Calculated properties

Within DFT-HSE06, TlMgFeCl5 (thallium magnesium iron chloride) [C2/c, no. 15] is found to have a size of the largest magnetic moment inside any iron atomic sphere of 3.51 Bohr magnetons.
Mn5SnO8 (manganese tin oxide) [C2, no. 5] was studied in DFT-HSE06, where its size of the largest magnetic moment inside any manganese atomic sphere equals 4.15 Bohr magnetons.
KLiNa2O6Rh2 [C2/m, no. 12] was studied in DFT-HSE06, where its size of the largest magnetic moment inside any rhodium atomic sphere equals 0.56 Bohr magnetons and its size of the largest magnetic moment inside any oxygen atomic sphere equals 0.11 Bohr magnetons.
Within DFT-HSE06, KHg2FeCl8 (potassium mercury iron chloride) [P-1, no. 2] is found to have a size of the largest magnetic moment inside any iron atomic sphere of 4.09 Bohr magnetons and a size of the largest magnetic moment inside any chlorine atomic sphere of 0.12 Bohr magnetons.
Cd2MnBr6 (cadmium manganese bromide) [P-31m, no. 162] was studied in DFT-HSE06, where its size of the largest magnetic moment inside any manganese atomic sphere equals 4.57 Bohr magnetons.
Mn2P3O10 [P21/m] was studied in DFT-HSE06, where its size of the largest magnetic moment inside any manganese atomic sphere equals 3.80 Bohr magnetons.
CaMg2TcN4 (calcium magnesium technetium nitride) [Pmn21, no. 31] was studied in DFT-HSE06, where its size of the largest magnetic moment inside any technetium atomic sphere equals 0.47 Bohr magnetons.
Within DFT-HSE06, Ag2NiO3 (silver nickel oxide) [P-3m1, no. 164] is found to have a size of the largest magnetic moment inside any nickel atomic sphere of 1.51 Bohr magnetons, a size of the largest magnetic moment inside any oxygen atomic sphere of 0.67 Bohr magnetons and a size of the largest magnetic moment inside any silver atomic sphere of 0.31 Bohr magnetons.
Within DFT-HSE06, Zn2MnV3O8 (zinc manganese vanadium oxide) [C2/m, no. 12] is found to have a size of the largest magnetic moment inside any manganese atomic sphere of 3.39 Bohr magnetons and a size of the largest magnetic moment inside any vanadium atomic sphere of 1.51 Bohr magnetons.
Within DFT-HSE06, CoCsIO6 [P312, no. 149] is found to have a size of the largest magnetic moment inside any cobalt atomic sphere of 0.90 Bohr magnetons.
CuRuO4 [P21/c] was studied in DFT-HSE06, where its size of the largest magnetic moment inside any ruthenium atomic sphere equals 1.44 Bohr magnetons, its size of the largest magnetic moment inside any copper atomic sphere equals 1.07 Bohr magnetons and its size of the largest magnetic moment inside any oxygen atomic sphere equals 0.21 Bohr magnetons.
Within DFT-HSE06, Ba5Bi3O [I4/mcm] is found to have a size of the largest magnetic moment inside any bismuth atomic sphere of 0.20 Bohr magnetons.